gallium arsenide (GaAs) (F-43m, No. 216), tellurium on the arsenic sublattice at the Ga-core 90° Shockley partial dislocation, Burgers vector 1/6⟨112⟩, line along ⟨110⟩, glide plane (111), core structure: glide set, with the double-period reconstruction, one defect per 16.0 Å of line
functional: r²SCAN
nearest-neighbor distance of Te at the dislocation core, charge state +1: 2.66 Å
net atomic charge of Te at the dislocation core from Löwdin population analysis, charge state +1: 0.27 e
lowest-energy site to core center distance (q = +1): 0.9 Å
excess Voronoi volume of its most stable site in the clean dislocation core, for charge state +1: 2.2 %